crystal; symmetry; case; theory; volume per atom [Å³/atom]
TaTiRu2Co2; Imm2; -; SevenNet-l3i5 (machine-learned potential); 14
Mo4SSe3Te4; Pm; -2.4% uniaxial strain along [010]; rev-vdW-DF2; 22